## I41md NbAs(001) on Pca21 CoAsS(010)
r²SCAN+rVV10 with HSE06 band edges results
remark: this method failed a lab check: a barrier's change between two metals on one substrate
electron barrier: 0.69 eV
hole barrier: 1.09 eV

## Im-3m Ra(100) on P-3m1 La2O3(01-11)
r²SCAN+rVV10 with HSE06 band edges results
remark: this method failed a lab check: a barrier's change between two metals on one substrate
electron barrier: 0.99 eV
hole barrier: 4.28 eV

## RhO2 on F-terminated diamond(111)
r²SCAN with HSE06 band edges results
remark: this method failed its lab check
electron barrier: 3.27 eV
hole barrier: 2.03 eV

## cubic TiN(100) contact to monoclinic Y2Si2O7(010)
r²SCAN+rVV10 with HSE06 band edges results
remark: this method failed a lab check: a barrier's change between two metals on one substrate
electron barrier: 2.46 eV
hole barrier: 4.16 eV

## amorphous B0.9Be0.1O1.45 on GaN
r²SCAN with hybrid band edges results
remark: a learned potential made the glass; this method failed a lab check: barrier for electrons
electron barrier: 4.656 eV

## ML PdS2/Ag(100)
r²SCAN+rVV10 with HSE06 band edges results
remark: this method failed a lab check: a barrier's change between two contacts, against spectra
electron barrier: 0.46 eV
hole barrier: 1.777 eV

## PdSi on BP(001)
r²SCAN with HSE06 band edges results
remark: this method failed a lab check: a barrier's change between two contacts on one III–V crystal; this method failed a lab check: a barrier's change between two nitrides or other such compounds on Si or Ge
electron barrier: 1.16 eV
hole barrier: 0.79 eV

## GaN channel with an Al0.5Si0.5O0.7N0.7 dielectric
r²SCAN with hybrid band edges results
remark: a learned potential made the glass; this method failed a lab check: barrier for electrons
electron barrier: 2.626 eV

## TaN(11-20) (P-6m2) contact to triclinic CaGe2O5(10-1)
r²SCAN+rVV10 with HSE06 band edges results
remark: this method failed a lab check: a barrier's change between two metals on one substrate
electron barrier: 1.70 eV
hole barrier: 2.97 eV

## PtAl2 on ZnTe(001)
r²SCAN with HSE06 band edges results
remark: this method failed its lab check
electron barrier: 1.27 eV
hole barrier: 0.69 eV

## monolayer PtS2 on Cu3Au(111)
r²SCAN+rVV10 with HSE06 band edges results
remark: this method failed a lab check: a barrier's change between two contacts, against spectra
electron barrier: 0.968 eV
hole barrier: 1.682 eV

## WB2 on 4H-SiC(0001)
r²SCAN with HSE06 band edges results
remark: this method failed its lab check
electron barrier: 1.21 eV
hole barrier: 1.93 eV

## EuSi2 on 3C-SiC(110)
r²SCAN with HSE06 band edges results
remark: this method failed its lab check
electron barrier: 0.35 eV
hole barrier: 1.87 eV

## TaB on ZnO(0001)
r²SCAN with HSE06 band edges results
remark: this method failed its lab check
electron barrier: -0.49 eV
hole barrier: 2.99 eV

## Hf2Ga on ZnO(0001)
r²SCAN with HSE06 band edges results
remark: this method failed its lab check
electron barrier: -0.21 eV
hole barrier: 2.71 eV

## tetragonal WSi2(110) contact to tetragonal TeO2(110)
r²SCAN+rVV10 with HSE06 band edges results
remark: this method failed a lab check: a barrier's change between two metals on one substrate
electron barrier: 2.07 eV
hole barrier: 2.05 eV